| formula | symmetry | system | functional | atomic volume [A^3/atom] |
|---|---|---|---|---|
| molybdenum tin silicide MoSnSi | P3212 | (0001) in-plane biaxial strain of -1% | MACE-MPA-0 (machine-learned potential) | 16 |
| Ag-Cu-Al compound AgCu2Al | F-43m | - | LDA | 13 |
| magnesium gallium aluminum selenide MgGaAlSe4 | I-4 | at 4 GPa | r²SCAN | 23 |
| ZnZr2 | I4/mmm | - | LDA | 19 |